First-principles data

* CuInAl4S8 (space group R3m): r2SCAN meta-GGA wavenumber ν̃ of the most intense IR line 375 cm-1, maximum IR mode intensity 2377 km/mol, sum of infrared (IR) band intensities 7740 km/mol, highest polar longitudinal optical phonon frequency 459 cm-1
* TlSmP2Se6 (space group P21): r2SCAN+rVV10 and r2SCAN wavenumber ν̃ of the most intense IR line 426 cm-1, maximum IR mode intensity 308 km/mol, sum of infrared (IR) band intensities 1785 km/mol, highest polar longitudinal optical phonon frequency 506 cm-1
* MgBe2P2 (space group P-3m1): r2SCAN meta-GGA wavenumber ν̃ of the most intense IR line 499 cm-1, maximum IR mode intensity 1719 km/mol, sum of infrared (IR) band intensities 3557 km/mol, highest polar longitudinal optical phonon frequency 571 cm-1
* samarium oxybromide (space group P4/nmm): r2SCAN+rVV10 and r2SCAN wavenumber ν̃ of the most intense IR line 368 cm-1, maximum IR mode intensity 1217 km/mol, sum of infrared (IR) band intensities 1685 km/mol, highest polar longitudinal optical phonon frequency 573 cm-1